Simulation summary

Q: What does HSE06 with spin-orbit coupling where it matters, at 300 K give for AlGeSe (space group R-3m)?
A: The density-of-states mass of the electrons in HSE06 is 1.72 mₑ.

Q: What does HSE06 with spin-orbit coupling where it matters, at 300 K give for InAl2P3 (space group Imm2)?
A: The density-of-states mass of the electrons in HSE06 is 0.51 mₑ.

Task: estimate the HSE06 with spin-orbit coupling where it matters, at 300 K result for In2AlN3 (space group Cmc21).
Answer: density-of-states mass of the electrons in HSE06 0.18 mₑ

Q: What does HSE06 with spin-orbit coupling where it matters, at 300 K give for SrGeSe2 (space group Pmc21)?
A: The density-of-states mass of the electrons in HSE06 is 0.36 mₑ.